compound & space group & case & functional & remark & result \\
\hline
gas-phase reaction SiHClI2 + HI → SiHI3 + HCl & - & - & transition-state theory with Eckart tunneling on CCSD(T)//ωB97X-D3(BJ) & the same calculation in ωB97M-V missed its lab check on rates; its basis overbinds saddles with such heavy atoms, so the barrier is probably too low & log10 k_HPL at 100 °C (k in cm³/molecule/s) -37.5; log10 k_HPL at 200 °C (k in cm³/molecule/s) -32.4; log10 k_HPL at 300 °C (k in cm³/molecule/s) -29.0; log10 k_HPL at 400 °C (k in cm³/molecule/s) -26.6 \\
reactant complex (RC) for the ligand-exchange reaction Mo(CH3)2F4 + Al(CH3)3 → Mo(CH3)3F3 + Al(CH3)2F in the gas phase & - & multiplicity: singlet & PBE0-D3(BJ)//ωB97X-D3(BJ) & not checked against measurements & relative enthalpy at 298 K (vs. separated reactants) -56.6 kJ/mol \\
Ti substituting for Ni at the Σ5 (210)[001] symmetric tilt grain boundary in CsCl-type NiAl & - & 2.73 solute atoms per nm² & PBEsol + Landauer transport & the same calculation in r2SCAN missed its lab check on pure metals' clean boundaries; may not be converged & solute-induced increase in specific grain boundary resistance 0.587 fΩ m²; specific resistance (resistance × area) 1.37 fΩ m²; 1 − T̄ (T̄ = mean electron transmission probability) 58.3 %; areal Landauer conductance 0.4259 ×10¹⁵ S/m² \\
2H-aluminum nitride & - & Li_Al–S_N complex, charge 0, spin 1/2, about Cs symmetry, nucleus: N with 3 Al at 1.89 to 1.90 Å and 1 Li at 2.21 Å, with the most spin & PBEsol on HSE06 geometries & - & isotropic hyperfine parameter A_iso of ¹⁴N 13.4 MHz; dipolar hyperfine coupling T of ¹⁴N (A∥ = A_iso + 2T) 25.6 MHz; ¹⁴N nuclear quadrupole coupling constant 3.77 MHz; N↑ − N↓ in the atom's Voronoi cell 0.546 electrons \\
α-alumina & R-3c & Ir_Al, charge -1, spin 1/2, about C1 symmetry, nucleus: Al with 6 O at 1.82 to 2.03 Å, 2.75 Å from the atom with the most spin & r²SCAN on HSE06 geometries & - & ²⁷Al quadrupolar coupling constant -2.03 MHz; N↑ − N↓ in the atom's Voronoi cell 0.000 electrons \\
bare Ti(0001) & - & C atom (in C3H7O; bonded to 3 H and C; one of 2 alike) of reacted iPrOH (split into C3H7O (on Ti) and H (on Ti)), coverage 0.84 per nm² & r²SCAN on r²SCAN+rVV10 geometries & other products may be lower & net Bader charge of the carbon atom in the ground state -0.01 e; QTAIM charge of C in the presence of the core hole, including the hole's charge -1.16 e; core-hole-induced increase in the adsorbate's Bader electron count (overestimates CT) 0.36; peak-to-peak variation of the initial-state carbon 1s shift among like atoms 0.15 eV \\
clean cubic TaN(100) in a distorted geometry & - & surface N atom (bonded to 2 Ta, and to C of the adsorbate; 0.7 Å above the adsorbate-free surface's top heavy atom) beside intact adsorbed CO2, surface coverage 0.65 nm⁻² & RPBE ΔSCF on r²SCAN+rVV10 geometries & its lab check passed, but had no case like this; the thin slab distorts; the surface is metastable, as it has a lower form; the slab is probably too thin, so it may be 0.4 eV off; a bond of the surface opens & binding energy of the N 1s photoemission line (zero at the Fermi level, calibrated using one measured line) 397.14 eV; binding energy offset of the nitrogen 1s photoemission peak from the substrate's own peak -1.31 eV \\
α-quartz silica & - & Al_Si–Na_i complex, charge +1, spin 1/2, about C1 symmetry, nucleus: Si with 4 O at 1.59 to 1.68 Å, 1.68 Å from the atom with the most spin & PBEsol on HSE06 geometries & HSE06, which gave the structure, may spread the hole too far; the isotropic part lacks core polarization & ²⁹Si a_iso 19.2 MHz; ²⁹Si anisotropic hyperfine parameter b (with A∥ = a + 2b) -0.47 MHz \\
amorphous In-Ga-O with In:Ga = 2:1 & - & In atom (bonded to 6 O at 2.09 to 2.40 Å), pristine structure from quench run 6 & r2SCAN & such values missed their lab check, which had only other elements; a learned potential made the glass; the sign means little, as η is near 1 & quadrupole coupling constant C_Q of ¹¹⁵In 124 MHz; η_Q 0.97 \\
p(2×2)-reconstructed Si(100) slab (initially adsorbate-free, tilted dimers) with Br added at a surface density of 5.1 nm⁻² & - & recoil ejection of Br from the surface, bromine at the very top of the slab, attached through 1 Br–Si bond, recoiling perpendicularly outward, 0 K, 1.18 nm² cell & r²SCAN molecular dynamics & this method missed its lab check on differences between elements' cohesive energies; from the kinematics of one elastic head-on hit from behind, so not a sputtering threshold & minimum He ion energy needed to transfer the threshold recoil energy 26.3 eV; minimum Ne ion energy needed to transfer the threshold recoil energy 7.43 eV; minimum Ar ion energy needed to transfer the threshold recoil energy 5.38 eV; minimum Kr ion energy needed to transfer the threshold recoil energy 4.78 eV; minimum Xe ion energy needed to transfer the threshold recoil energy 5.08 eV; incident e⁻ energy at the onset of ejection by direct momentum transfer 152 keV \\
clean TiN(100) & - & reaction W(NtBu)2(NMe2)2 → W(NtBu)2(NMe2)* + NMe2* (dissociative adsorption), 1.16 nm² surface cell & r²SCAN+rVV10 & not checked against measurements & E_ads before reaction (negative = bound) -3.33 eV; reaction energy relative to the separated reactants -2.58 eV; reaction energy for the lowest-energy site found, from separated reactants to product -3.46 eV \\
amorphous Ga-Zn-O with Ga:Zn = 1:5 & - & Zn atom (bonded to 4 O; 3.09 Å from the defect) at an O vacancy (charge +2; the missing O was bonded to 4 Zn; nearest metals Zn at 1.6 Å, Zn at 1.9 Å, Zn at 2.2 Å, Zn at 2.5 Å and Zn at 3.1 Å) & r2SCAN & such values missed their lab check; a learned potential made the glass; includes a lasting rearrangement of the glass & ⁶⁷Zn NQCC (C_Q) 38.9 MHz; η_Q 0.38 \\